ordered Hf2.5Zr0.5Co2 in P4/mmm, (110) surface, 6.7-Å-thick slab by DFT-PBEsol (remark: doubtful) => spin polarization near the Fermi level 3.24 %
Au1 Mn1 Zn2 in I-4m2, (100) surface, 6.0-Å-thick slab by DFT (r2SCAN) (remark: doubtful) => spin polarization near the Fermi level -11.58 %
Cr5 Mn1 Ta6 in Immm, (001) surface, 6.5-Å-thick slab by HISS (remark: doubtful) => spin polarization near the Fermi level -46.70 %
Fe3 Ni2 Pt4 in C2/m, (100) surface, 7.8-Å-thick slab by r²SCAN+rVV10 (remark: doubtful) => spin polarization near the Fermi level -47.25 %